Q: What does GGA-PBEsol give for IrLaOSb(100) in P4/nmm (6.3 Å film)?
A: The surface energy is 1.18 J/m2.

Task: estimate the SCAN+rVV10 result for AsLaSSr(11-20) in R3m (8.6 Å film) (remark: doubtful: it includes the strain energy of another functional's geometry).
Answer: surface energy 1.06 J/m2

Q: What does HSE give for Al4AuBa2Pt(010) in Amm2 (6.4 Å film) (remark: doubtful: it includes the strain energy of another functional's geometry)?
A: The surface energy is 0.98 J/m2.

Q: What does EAM (force field) give for the (100) surface of Fe2Pd8Al in C2/m (6.6 Å film)?
A: The surface energy is 1.85 J/m2.

Q: What does r²SCAN give for the (11-20) surface of IrCo2Ag in R-3m (6.6 Å film)?
A: The surface energy is 1.86 J/m2.

Q: What does r²SCAN give for Co2Ni3Pt2(11-20) in R-3m (3.9 Å film)?
A: The surface energy is 2.14 J/m2.

Q: What does MACE-MPA-0 (machine-learned potential) give for Au2PrSi2(100) in I4/mmm (8.5 Å film)?
A: The surface energy is 1.01 J/m2.

Q: What does MACE-MPA-0 (machine-learned potential) give for MoTa(001) in Pmmm (11.4 Å film)?
A: The surface energy is 2.72 J/m2.

Task: estimate the GGA-PBEsol result for the (010) surface of ScInZnSe3 in P21/m (7.7 Å film).
Answer: surface energy 0.45 J/m2

Task: estimate the HSE result for Mo2N3Ti2(100) in I4/mmm (10.5 Å film) (remark: doubtful: it includes the strain energy of another functional's geometry).
Answer: surface energy 1.86 J/m2

Task: estimate the r2SCAN+D3(BJ)+SOC result for HgP2(100) in Pna21 (14.7 Å film) (remark: doubtful: it includes the strain energy of another functional's geometry).
Answer: surface energy 0.54 J/m2

Task: estimate the GGA-PBEsol result for GeLa6S2Te3(010) in C2/m (6.4 Å film).
Answer: surface energy 0.87 J/m2

Q: What does r2SCAN+D3(BJ)-ATM give for Al5AuPtSr(100) in Imm2 (6.2 Å film)?
A: The surface energy is 1.34 J/m2.

Task: estimate the HSE result for Cu8Ge(100) in I4/mmm (7.6 Å film) (remark: doubtful: it includes the strain energy of another functional's geometry).
Answer: surface energy 1.40 J/m2

Q: What does r²SCAN give for lanthanum tantalate(001) in I41/a (5.7 Å film)?
A: The surface energy is 0.79 J/m2.

Task: estimate the GGA-PBEsol result for AsCuHfSi(100) in P4/nmm (3.6 Å film).
Answer: surface energy 1.65 J/m2

Task: estimate the r2SCAN+SOC result for the (001) surface of Pd2Au2AgCu2 in C2/m (5.9 Å film).
Answer: surface energy 1.49 J/m2

Q: What does GGA-PBEsol give for CdCu2Nd2(110) in Cmmm (4.0 Å film)?
A: The surface energy is 1.13 J/m2.

Q: What does HSE give for the (11-20) surface of Hf4C2AsTe in P-6m2 (8.6 Å film) (remark: doubtful: it includes the strain energy of another functional's geometry)?
A: The surface energy is 1.96 J/m2.

Task: estimate the GGA-PBEsol result for Ga2HgSe2(010) in C2/m (9.3 Å film).
Answer: surface energy 0.51 J/m2

Q: What does PBEsol+U give for yttrium chromite(001) in Pnma (5.2 Å film) (remark: not the ground state; doubtful: it includes the strain energy of another functional's geometry)?
A: The surface energy is 1.79 J/m2.

Q: What does CHGNet 0.3.0 (machine-learned potential) give for EuNiSi2(001) in Cmcm (6.0 Å film) (remark: not the ground state)?
A: The surface energy is 0.91 J/m2.

Task: estimate the PET-OMat-S (machine-learned potential) result for As4BiLa5(11-20) in R-3m (4.4 Å film).
Answer: surface energy 0.80 J/m2

Q: What does HSE give for AuPt2Sr6(10-11) in P-31m (9.5 Å film) (remark: doubtful: it includes the strain energy of another functional's geometry)?
A: The surface energy is 0.49 J/m2.